At the r2SCAN+U level, Co(VO)2(PO4)2·4H2O (P-1) shows a C44 of 8.5 GPa, a C55 of 9.8 GPa, a C66 of 39.4 GPa, a C14 of 0.2 GPa, a C15 of 0.6 GPa and a C16 of -1.3 GPa.